r2SCAN+U+rVV10 gives CsCdMnCl5 (C2/c) an EFG tensor eigenvalue V_zz for Mn of -1.57 ×10²¹ V/m², an asymmetry parameter of the electric field gradient at Mn of 0.85, an absolute value of eQV_zz/h at the manganese nucleus of 12.5 MHz and a highest ν_NQR(Mn) of 3.39 MHz. r2SCAN+rVV10 gives Fr2CrSe2 (Ibam) an EFG tensor eigenvalue V_zz for Se of -6.01 ×10²¹ V/m² and an asymmetry parameter of the electric field gradient at Se of 0.75. r2SCAN gives monoclinic BaNaO3Tl (C2/c, monoclinic) an EFG tensor eigenvalue V_zz for Na of 0.93 ×10²¹ V/m², an asymmetry parameter of the electric field gradient at Na of 0.47, an absolute value of eQV_zz/h at the sodium nucleus of 2.34 MHz, a highest ν_NQR(Na) of 1.21 MHz, an EFG tensor eigenvalue V_zz for Tl of 20.3 ×10²¹ V/m² and an asymmetry parameter of the electric field gradient at Tl of 0.95. r2SCAN+rVV10 predicts that tetragonal ordered ZnTe0.5Se0.5 (P-4m2, tetragonal) has an EFG tensor eigenvalue V_zz for Se of -4.55 ×10²¹ V/m² and an asymmetry parameter of the electric field gradient at Se of 0.00. r2SCAN predicts that cubic Ag7Sc (Fm-3m, cubic) has an EFG tensor eigenvalue V_zz for Sc of 0.00 ×10²¹ V/m². r2SCAN gives Zn3ScGaO6 (R3m) an EFG tensor eigenvalue V_zz for Sc of 4.11 ×10²¹ V/m², an asymmetry parameter of the electric field gradient at Sc of 0.00, an absolute value of eQV_zz/h at the scandium nucleus of 21.9 MHz, a highest ν_NQR(Sc) of 4.69 MHz, an EFG tensor eigenvalue V_zz for Ga of -3.44 ×10²¹ V/m² and an asymmetry parameter of the electric field gradient at Ga of 0.00. r2SCAN+U predicts that trigonal AsMnO6Sr (P312, trigonal) has an EFG tensor eigenvalue V_zz for O of 7.29 ×10²¹ V/m², an asymmetry parameter of the electric field gradient at O of 0.80, an absolute value of eQV_zz/h at the oxygen nucleus of 4.51 MHz and a highest ν_NQR(O) of 1.23 MHz. r2SCAN+rVV10 predicts that SrScAs (P4/nmm) has an EFG tensor eigenvalue V_zz for Sr of -1.24 ×10²¹ V/m², an asymmetry parameter of the electric field gradient at Sr of 0.00, an absolute value of eQV_zz/h at the strontium nucleus of 9.16 MHz, a highest ν_NQR(Sr) of 1.53 MHz, an EFG tensor eigenvalue V_zz for Sc of 0.68 ×10²¹ V/m² and an asymmetry parameter of the electric field gradient at Sc of 0.00. r2SCAN+rVV10 gives tetragonal ordered Sr0.75Ca0.25Se (P4/mmm, tetragonal) an EFG tensor eigenvalue V_zz for Ca of -0.85 ×10²¹ V/m², an asymmetry parameter of the electric field gradient at Ca of 0.00, an absolute value of eQV_zz/h at the calcium nucleus of 0.843 MHz and a highest ν_NQR(Ca) of 0.181 MHz. r2SCAN+rVV10 predicts that Na2InSnCl5 (Cmc21) has an EFG tensor eigenvalue V_zz for In of -4.21 ×10²¹ V/m², an asymmetry parameter of the electric field gradient at In of 0.61, an absolute value of eQV_zz/h at the indium nucleus of 78.5 MHz, a highest ν_NQR(In) of 12.7 MHz, an EFG tensor eigenvalue V_zz for Sn of -7.54 ×10²¹ V/m² and an asymmetry parameter of the electric field gradient at Sn of 0.21. r2SCAN+rVV10 gives orthorhombic GeS4Sr3 (Pmmm, orthorhombic) an EFG tensor eigenvalue V_zz for Ge of 0.98 ×10²¹ V/m², an asymmetry parameter of the electric field gradient at Ge of 0.33, an absolute value of eQV_zz/h at the germanium nucleus of 4.66 MHz and a highest ν_NQR(Ge) of 0.770 MHz. r2SCAN predicts that tetragonal Nb14SnZn (P4/mmm, tetragonal) has an EFG tensor eigenvalue V_zz for Zn of -0.67 ×10²¹ V/m², an asymmetry parameter of the electric field gradient at Zn of 0.00, an absolute value of eQV_zz/h at the zinc nucleus of 1.96 MHz, a highest ν_NQR(Zn) of 0.589 MHz, an EFG tensor eigenvalue V_zz for Sn of 0.15 ×10²¹ V/m² and an asymmetry parameter of the electric field gradient at Sn of 0.00.